Computed values

At the r²SCAN+U level, the (100) face of Rh2O3(II)-type Fe2O3 (top layer O, then Fe) shows a magnetic moment within the atomic spheres of the uppermost Fe atoms of 3.72 μ_B.

At the DFT-r2SCAN level, the (023) face of Mg7Cu2O9 in P-1 (top layer Mg7Cu2O9, then Mg7Cu2O9) shows a magnetic moment within the atomic spheres of the uppermost Cu atoms of 0.64 μ_B.

At the DFT-r2SCAN level, the (010) face of Dy2CuS2O14Te2 in P-1 (top layer O, then O and Te) (remark: 4f moments left out) shows a magnetic moment within the atomic spheres of the uppermost Cu atoms of 0.69 μ_B.

According to r²SCAN+U, the (100) face of BaNiS2O8 in C2/m (top layer O, then O and S) has a magnetic moment within the atomic spheres of the uppermost Ni atoms of 1.71 μ_B.

According to DFT-r2SCAN, the (100) face of perovskite IrSrO3 in Pnma (top layer half a plane of Ir2O2, then Sr, 2 O, 2 O, Sr and Ir2O2) has a magnetic moment within the atomic spheres of the uppermost Ir atoms of 0.32 μ_B.

According to DFT-r2SCAN, the (110) surface of Fe6Ga5 in C2/m (ending in half a plane of Fe over FeGa) has a magnetic moment within the atomic spheres of the uppermost Fe atoms of 2.92 μ_B.

According to r²SCAN+rVV10, the (0001) surface of NiGa2S4 in P-3m1 (ending in S over Ga) has a magnetic moment within the atomic spheres of the uppermost Ni atoms of 1.41 μ_B.

At the DFT-r2SCAN level, the (110) face of GaMnIr2 in Fm-3m (top layer GaMnIr2, then GaMnIr2) shows a magnetic moment within the atomic spheres of the uppermost Mn atoms of 3.98 μ_B.

At the r²SCAN+U level, the (0001) face of CrCaF6 in R-3 (top layer half a plane of Ca, then 3 F) shows a magnetic moment within the atomic spheres of the uppermost Cr atoms of 1.56 μ_B.

At the DFT-r2SCAN level, the (001) face of Au2EuSi2 in I4/mmm (top layer half a plane of Au, then Si) shows a magnetic moment within the atomic spheres of the uppermost Eu atoms of 6.72 μ_B.

At the r²SCAN+rVV10 level, the (101) face of NbCrSe5 in P21/m (top layer Se, then Se, Se and Se) shows a magnetic moment within the atomic spheres of the uppermost Cr atoms of 2.83 μ_B.

According to r²SCAN+rVV10, the (010) face of C8H8Br2CoN2S2 in C2/c (top layer 2 Br, then 4 H) has a magnetic moment within the atomic spheres of the uppermost Co atoms of 2.37 μ_B.

According to DFT-r2SCAN, the (100) face of C15 Rh2Eu (top layer half a plane of Eu, then 2 Rh) has a magnetic moment within the atomic spheres of the uppermost Eu atoms of 6.86 μ_B and a magnetic moment within the atomic spheres of the uppermost Rh atoms of 0.45 μ_B.

At the DFT-r2SCAN level, the (10-10) surface of BiFeIrO6 in P-31c (ending in BiO2 (out of BiIrO4) over IrO2 (out of BiIrO4) and 2 O) shows a magnetic moment within the atomic spheres of the uppermost Ir atoms of 0.74 μ_B and a magnetic moment within the atomic spheres of the uppermost Fe atoms of 3.68 μ_B.

According to r²SCAN+U, the (0001) face of MnSiF6 in R-3 (top layer half a plane of Mn, then 3 F) has a magnetic moment within the atomic spheres of the uppermost Mn atoms of 4.17 μ_B.

At the r²SCAN+U level, the (100) face of BiCoO5As in P-1 (top layer BiO, then O) shows a magnetic moment within the atomic spheres of the uppermost Co atoms of 2.55 μ_B.

According to DFT-r2SCAN, the (100) face of AlGd in Cmcm (top layer Gd, then 2 Al) has a magnetic moment within the atomic spheres of the uppermost Gd atoms of 7.36 μ_B.

According to r²SCAN+rVV10, the (101) face of PdH2S4O14 in P21/c (top layer O (out of SO3), then H, SO (out of SO3), half a plane of O, half a plane of O, O, half a plane of O, 2 O (out of SO3), S, H, Pd, S, SO2 (out of SO3) and 2 O) has a magnetic moment within the atomic spheres of the uppermost Pd atoms of 0.00 μ_B.

At the DFT-r2SCAN level, the (110) face of Al20V2U in Fd-3m (top layer half a plane of VAl, then 2 Al) shows a magnetic moment within the atomic spheres of the uppermost U atoms of 2.29 μ_B.

According to DFT-r2SCAN, the (001) face of FeNb4Si in P4/mcc (top layer half a plane of FeSi, then 4 Nb) has a magnetic moment within the atomic spheres of the uppermost Fe atoms of 2.74 μ_B.

According to DFT-r2SCAN, the (110) face of FeBi2SbO8 in Cmmm (top layer half a plane of Bi, then 2 O) has a magnetic moment within the atomic spheres of the uppermost Fe atoms of 3.60 μ_B.

According to DFT-r2SCAN, the (01-12) face of delafossite AgYbO2 (top layer O, then YbAg) has a magnetic moment within the atomic spheres of the uppermost Yb atoms of 0.87 μ_B.